First-principles data

| formula | space group | system | method | remark | result |
|---|---|---|---|---|---|
| orthorhombic Mg2Mn2Te3Se | Fmm2, No. 42 | - | PBEsol | not the ground state | bulk elastic modulus 43 GPa |
| (10-10)-oriented rhombohedral trinickel diselenide surface | R32, No. 155 | 6.9 Å thick | MS1 | - | E_vac − EF 4.92 eV |
| (11-20)-oriented trigonal Ta2TiSiC4 surface | P3m1, No. 156 | 8.2 Å thick | PBEsol | - | electronic DOS in a window of about ±0.2 eV centered on the Fermi energy 0.459 states/eV per atom |
| cubic PdAl2 | Fm-3m, No. 225 | cadmium substituting for palladium (Cd_Pd), site fraction 1/16 | r2SCAN | doubtful | electronic DOS in a window of about ±0.4 eV centered on the Fermi energy 0.312 states/eV per atom |
| triclinic Au8Ga2Sb | P-1, No. 2 | neutral gallium-on-gold antisite (Ga_Au) (11-fold site), 33-site supercell, all Δμ = 0 relative to the elemental phases | HSE06 | doubtful: it includes the strain energy of another functional's geometry | energy of formation 0.00 eV |
| Sr2MoWO6 | C2/m | - | PBEsol | - | formation energy per atom -2.50 eV atom⁻¹ |
| (10-10)-oriented hexagonal SrMgAl4 surface | P6/mmm, No. 191 | 16.1 Å thick | HSE06 | doubtful: it includes the strain energy of another functional's geometry | specific surface energy 1.08 J/m^2 |
| Ti2ZrMoSe8 | - | antimony substituting for selenium (Sb_Se) (next to 1 Mo and 2 Ti) in a sheet, site fraction 1/16 | optPBE-vdW | - | electronic DOS in a window of about ±0.4 eV centered on the Fermi energy 0.411 states/eV per atom; spin polarisation in the vicinity of the Fermi level 9.35 %; net spin magnetic moment per cell 2.593 μB; largest local magnetic moment (spin contribution) 1.474 μB |
| tetragonal Hf3TiC2N2 | P4/mmm, No. 123 | neutral nitrogen-on-carbon antisite (N_C) (next to 6 Hf), 32-site supercell, all Δμ = 0 relative to the elemental phases | TM | doubtful: it includes the strain energy of another functional's geometry | energy of formation -1.66 eV |
| monoclinic Y5TaNbO12 | C2, No. 5 | - | MACE-MPA-0 (machine-learned potential) | - | volume per atom 13.7 Å3/atom |
| Ba4PbAt4 | - | (001)-cut slab, thickness ≈ 11 Å, indices referred to the ordered cell, Cl substituted for the outermost At | HSE06 | - | EA 1.68 eV |
| tetragonal PtAg8 | I4/mmm, No. 139 | - | EAM (force field) | - | polycrystalline shear modulus in the Voigt-Reuss-Hill approximation 34.71 GPa; Young's modulus (Voigt–Reuss–Hill average) 93.70 GPa; stiffness matrix element C11 156.2 GPa; stiffness matrix element C12 57.65 GPa; stiffness matrix element C13 93.62 GPa; stiffness matrix element C33 135.6 GPa |
| Nb4CrN5 | I4/m | (001) surface, 8.6 Å film | r2SCAN+rVV10 | - | magnetic moment per atom 0.32 μB per atom |
| HfTi2VO8 | - | (001) film, about 10 Å thick (on the ordered crystal's own axes), with S for the outermost O | HISS | doubtful: this k-mesh is coarse for a metal | E_vac − EF 6.36 eV |
| Mg4La5Al | P4/mmm | (110) surface, 10.9 Å film | BEEF-vdW | - | electronic DOS in a window of about ±0.2 eV centered on the Fermi energy 1.127 states/eV per atom |
| MoSn2O6 | P42/mnm | - | LDA | - | magnetic moment per atom 0.12 μB per atom |
| VNi5 | - | (110)-cut slab, thickness ≈ 9 Å, indexed as {311} in the underlying cubic cell, Co substituted for the outermost Ni | r2SCAN | doubtful | E_vac − EF 4.47 eV |
| MgTe | R-3m | sheet, 1 layer | r2SCAN+D3(BJ) | - | formation energy per atom -0.90 eV atom⁻¹ |
| tetragonal RbLiTe | P4/nmm, No. 129 | neutral oxygen interstitial (O_i), 48-site supercell, all Δμ = 0 relative to the elemental phases | MACE-MPA-0 (machine-learned potential) | - | energy of formation -1.58 eV |
| cooperite (platinum(II) sulfide) | - | silicon substituting for sulfur (Si_S), site fraction 1/16 | r2SCAN | - | unit-cell parameter a 3.476 Å; cell length c 6.196 Å; avg. dopant–NN distance (4 neighbors) 2.313 Å; lattice volume change on a per-atom basis 0.274 % |
| MgYNi2Si2 | P-3m1 | (10-10) surface, 10.5 Å film | vdW-DF-cx | - | E_vac − EF 4.43 eV |
| tetragonal W2Ni5Pt | P-4m2, No. 115 | widely separated impurity pair | r2SCAN | - | shortest Pt–Pt distance 4.606 Å |
| (100)-oriented tetragonal CaBiO2I surface | I4mm, No. 107 | 9.9 Å thick | LDA | - | specific surface energy 0.91 J/m^2 |
| Co4PdNi | P3m1 | (11-20) surface, 3.8 Å film | HSE06 | doubtful: the run may have ended in a false, metastable or unconverged electronic or spin state | electronic DOS in a window of about ±0.2 eV centered on the Fermi energy 0.159 states/eV per atom; spin polarisation in the vicinity of the Fermi level 9.98 %; largest local magnetic moment (spin contribution) 2.233 μB |